Simulation summary

NbSSe, freestanding sheet, +4.5% uniaxial strain in its plane, at right angles to a shortest lattice vector by DFT-LDA (remark: doubtful) => E<sub>vac</sub> − E<sub>F</sub> 5.92 eV
HfMoSe₁₀, two-dimensional structure by GGA-PBE (remark: doubtful) => E<sub>vac</sub> − E<sub>F</sub> 4.43 eV
AlInSeTe2, sheet by GGA-PBEsol (remark: doubtful) => E<sub>vac</sub> − E<sub>F</sub> 5.37 eV
Nb<sub>2</sub>S<sub>3</sub>Te, freestanding sheet by r²SCAN (remark: doubtful) => E<sub>vac</sub> − E<sub>F</sub> 5.28 eV
Nb<sub>2</sub>S<sub>3</sub>Se, freestanding sheet by GGA-PBEsol (remark: doubtful) => E<sub>vac</sub> − E<sub>F</sub> 6.03 eV
ZrSnSe<sub>4</sub>, freestanding sheet by RPBE => E<sub>vac</sub> − E<sub>F</sub> 5.87 eV
Fe<sub>2</sub>SSe, freestanding sheet, +3% uniaxial strain along a shortest lattice vector, other dimensions held by GGA-PBE (remark: doubtful: the k-mesh, or the interpolation on it, may be too coarse) => E<sub>vac</sub> − E<sub>F</sub> 4.61 eV
FeTaSe<sub>4</sub>, freestanding sheet, +2.4% uniaxial strain along a shortest lattice vector by GGA-PBE => E<sub>vac</sub> − E<sub>F</sub> 4.80 eV
TiSnSe<sub>2</sub>Te<sub>2</sub>, freestanding sheet by GGA-PBE (remark: doubtful) => E<sub>vac</sub> − E<sub>F</sub> 4.96 eV
Hf<sub>2</sub>Sn<sub>2</sub>TeS<sub>3</sub>Se<sub>4</sub>, freestanding sheet, -2% biaxial strain in its plane by GGA-PBE => E<sub>vac</sub> − E<sub>F</sub> 5.75 eV
NbSe<sub>2</sub>, freestanding sheet by r²SCAN => E<sub>vac</sub> − E<sub>F</sub> 5.69 eV
SnMoS<sub>4</sub>, freestanding sheet by GGA-PBEsol => E<sub>vac</sub> − E<sub>F</sub> 5.70 eV
ScNbSe2Te2, sheet by GGA-PBEsol => E<sub>vac</sub> − E<sub>F</sub> 5.17 eV
HfTe<sub>2</sub>, freestanding sheet, on the lattice of VTe2 by DFT-LDA => E<sub>vac</sub> − E<sub>F</sub> 4.53 eV
NbS<sub>2</sub>, freestanding sheet by DFT-LDA => E<sub>vac</sub> − E<sub>F</sub> 5.53 eV
SbNbSe<sub>4</sub>, freestanding sheet, +0.75% biaxial strain in its plane by GGA-PBE => E<sub>vac</sub> − E<sub>F</sub> 5.36 eV
PbGeSe<sub>2</sub>Te, freestanding sheet by HSE (remark: doubtful: this k-mesh is coarse for a metal) => E<sub>vac</sub> − E<sub>F</sub> 5.99 eV
Cr<sub>3</sub>Se<sub>4</sub>, freestanding sheet, -1% uniaxial strain along a shortest lattice vector by GGA-PBEsol => E<sub>vac</sub> − E<sub>F</sub> 5.10 eV
TaSnS<sub>2</sub>Se<sub>2</sub>, freestanding sheet, -1.6% biaxial strain in its plane by revPBE => E<sub>vac</sub> − E<sub>F</sub> 5.09 eV
GeSc<sub>2</sub>Te<sub>4</sub>, freestanding sheet by GGA-PBE => E<sub>vac</sub> − E<sub>F</sub> 4.84 eV
HfVSe2Te2, sheet, on the lattice of HfTaSe2Te2 by rVV10 (remark: doubtful) => E<sub>vac</sub> − E<sub>F</sub> 4.93 eV
Hf<sub>4</sub>S<sub>3</sub>Te<sub>3</sub>Se<sub>2</sub>, freestanding sheet, -1% biaxial strain in its plane by WC (remark: doubtful) => E<sub>vac</sub> − E<sub>F</sub> 5.09 eV
Ta<sub>2</sub>PdSe<sub>6</sub>, freestanding sheet, +0.8% uniaxial strain in its plane, at right angles to a shortest lattice vector by GGA-PBEsol => E<sub>vac</sub> − E<sub>F</sub> 5.14 eV
TaWS<sub>2</sub>Se<sub>2</sub>, freestanding sheet, +1.5% biaxial strain in its plane by GGA-PBE (remark: doubtful) => E<sub>vac</sub> − E<sub>F</sub> 5.72 eV